crystal, symmetry, case, functional, remark, thin-film resistivity at 295 K (5 nm thick) [μΩ cm], thin-film resistivity at 295 K (10 nm thick) [μΩ cm], thin-film resistivity at 295 K (20 nm thick) [μΩ cm]
D022 TaPd3, I4/mmm, "(110) top surface, current along [1-11], single crystal with fully diffuse surfaces", r2SCAN + a Boltzmann size-effect model, not checked against measurements; its bulk resistivity comes from a calculation that missed its lab check, 29.7, 20.8, 15.9